First-principles data

Compound; Case; Functional; Remark; Result
(101) face of α-cristobalite (SiO2) bearing 4.9 single silanols (≡Si–OH) per square nanometre; "reaction O-AlMe(OH)* + H2O → O-Al(OH)2* + CH4 (co-reactant's ligand exchange; following O-H* + AlMe3 → O-AlMe2* + CH4 and then O-AlMe2* + H2O → O-AlMe(OH)* + CH4; the grafted Al is bonded to one O and one OH of the surface), 1.63 nm² cell"; HSE06-D3(BJ)//r2SCAN+rVV10 with a ωB97M-V cluster correction; not checked against measurements; "reaction energy (from the separated reactants to the separated products) -1.36 eV; reaction energy (from the separated reactants to the adsorbed products, before desorption) -1.52 eV; desorption energy of the gaseous product 0.16 eV"
SiH2I2* → SiHI2* + H* step on Ni/Si-terminated NiSi(111) carrying 1.9 preadsorbed N,N'-dimethylacetamidinate (Me-amd) ligands per nm²; 1.54 nm² cell, Me-amd: N,N'-dimethylacetamidinate; r2SCAN+rVV10//rev-vdW-DF2; "not checked against measurements; a pose with a barely broken bond is lower; an adsorbed state may be short-lived; it may split as it lands; the layer rearranges into a higher form than its reference, and a lower one may exist; the search may have missed a lower arrangement of the layer"; reaction energy (each species adsorbed separately) -1.38 eV
SiF dissociation step on Co/Si-terminated CoSi2(110) (SiF(a) → F(a) + Si(a)); -; RPBE//rev-vdW-DF2; not checked against measurements; reaction energy (each species adsorbed separately) 0.66 eV
reaction Al(CH3)2Br* → Al(CH3)2* + Br* on Al-terminated D023-ZrAl3(110); -; optB88-vdW//rev-vdW-DF2; this method puts whole depositions too far uphill; reaction energy (each species adsorbed separately) -0.01 eV
adsorbed Al(CH3)ClI → adsorbed Al(CH3)Cl + adsorbed I on η2-CuAl(001) with Al/Cu termination, lattice axes labelled so that b < c < a; -; r2SCAN+rVV10//rev-vdW-DF2; this method puts whole depositions too far uphill; reaction energy (each species adsorbed separately) 0.23 eV
elementary step CHCHCO* + * → C2H2* + CO* on Ir(100); -; r2SCAN+rVV10//rev-vdW-DF2; not checked against measurements; reaction energy (each species adsorbed separately) -1.59 eV
HCOOH(ads) → CHOH(ads) + O(ads) on Me-amd-precovered (3.1 nm⁻²) Ru(0001); 1.59 nm² cell, Me-amd: N,N'-dimethylacetamidinate; rev-vdW-DF2; "not checked against measurements; an adsorbed state may be short-lived"; reaction energy (each species adsorbed separately) -0.65 eV
the reaction H2O* + Cl* → HCl* + OH* on Al/Ru-terminated RuAl(110); -; optB88-vdW//rev-vdW-DF2; not checked against measurements; reaction energy (each species adsorbed separately) 0.68 eV
CH2CHC* → CHCHC* + H* on the Al-terminated Ni2Al3(10-11) surface; -; rev-vdW-DF2; not checked against measurements; reaction energy (each species adsorbed separately) 0.02 eV
adsorbed-state conversion of Hf(NH3)Br4 into Hf(HBr)(NH2)Br3 on (100)-oriented HfN with hafnium/nitrogen surface termination; -; RPBE//rev-vdW-DF2; this method puts whole depositions too far uphill; reaction energy (each species adsorbed separately) 1.48 eV
Br loss from SiBr3N(CH3)2* to give SiBr2N(CH3)2* and Br* on the Si-terminated (210) facet of HfSi (axis convention b < c < a); -; RPBE//rev-vdW-DF2; "not checked against measurements; a bond is so stretched that an adsorbate may be little more than its pieces"; reaction energy (each species adsorbed separately) -1.16 eV
CH3OH* → CH2OH* + H* on Cp-precovered Rh(211) (1.7 Cp/nm²); 1.78 nm² cell; r2SCAN+rVV10//rev-vdW-DF2; "not checked against measurements; the search may have missed a lower arrangement of the layer; the slab's lower magnetic state isn't used"; reaction energy (each species adsorbed separately) -0.49 eV
otherwise bare Si(001)-2×1 surface with rebonded SB-type steps; "reaction BH2* → BH* + H* (decomposition of an adsorbed fragment; the group's H moves to a surface Si atom that is three or more bonds from its site, and its B atom bonds to a surface Si atom that is two bonds from its site) at two neighbouring rebonded atoms at a step's foot (Si-BH2 and Si-H), 4.73 nm² cell"; HSE06-D3(BJ)//r2SCAN+rVV10; "not checked against measurements; a bare dimer is flat rather than buckled in some state; its electronic state is in doubt; the steps were kept buckled, though a level form with spins is lower in some methods; the surface rearranged as it relaxed"; reaction energy -0.67 eV
Ge(100)-(2×1), with one I on each dimer atom; etch step F2(g) → F (on a further I) + F (on a further I), with none of the surface's bonds parted, and I-I formed (the first reaction of F2 near the Ge-Ge dimer bond of (*Ge)2(*GeI)GeI), 1.28 nm² cell; RPBE//r2SCAN+rVV10; not checked against measurements; reaction energy (from the separated reactants to the product) -1.76 eV
reaction Al(N(CH3)2)(Me-amd)* → Al(Me-amd)* + N(CH3)2* on Al-terminated NiAl(100); Me-amd: N,N'-dimethylacetamidinate; optB88-vdW//rev-vdW-DF2; this method puts whole depositions too far uphill; reaction energy (each species adsorbed separately) -0.26 eV
the reaction SiH3I* → SiH3* + I* on Si-terminated Mo5Si3(110); -; optB88-vdW//rev-vdW-DF2; not checked against measurements; reaction energy (each species adsorbed separately) -1.28 eV
Langmuir–Hinshelwood step MoBr4* + H* → MoBr3* + HBr* on the Si-terminated (10-11) plane of hexagonal-phase MoSi2; -; rev-vdW-DF2; "this method puts whole depositions too far uphill; the surface itself rearranges"; reaction energy (each species adsorbed separately) 1.06 eV
cyclo[CH(SiCl2)CHCHCHCH]* → cyclo[CH(SiCl)CHCHCHCH]* + Cl* over Si-terminated C49-TiSi2(021) in the a < c < b axis setting; -; r2SCAN+rVV10//rev-vdW-DF2; not checked against measurements; reaction energy (each species adsorbed separately) -0.82 eV